WTaN$_2$ (No. 25), neutral vacancy on the Ta sublattice (VTa), 32-atom cell
functional: r²SCAN
density of states within about 0.4 eV of the Fermi level: 0.257 states/eV per atom

pyrite-type PdSe$_2$, (100) face, 12.4 Å film
functional: MACE-MPA-0 (machine-learned potential)
surface energy: 0.19 J/m²

Ca2Si2As3Br3 (Cm)
functional: PET-OMat-S (machine-learned potential)
volume: 28.5 Å³ per atom

CsCl-type IrLu, neutral vacancy on the Lu sublattice (VLu), 32-atom cell
functional: r²SCAN
remark: doubtful: the average over energy may be far from the value at the Fermi level itself, and can even change the other way
density of states within about 0.4 eV of the Fermi level: 0.325 states/eV per atom

HgPt$_3$ (No. 221), (111) face, 11.5 Å film
functional: optB88-vdW
work function: 5.47 eV

Sb$_2$TeSe$_2$, 2D form
functional: GGA-PBEsol
remark: doubtful: the cell and its end members may not have kept one structure
energy of mixing from Sb2Se3 and Sb2Te3 as such sheets: 2.629 meV/atom

zinc-blende MgSe (F-43m), (110) surface, 12.6 Å film
functional: GGA-PBEsol
surface energy: 0.50 J/m²

CsCNS (No. 62), (100) face, 12.3 Å film
functional: HSE06@PBE
calculated band gap: 5.15 eV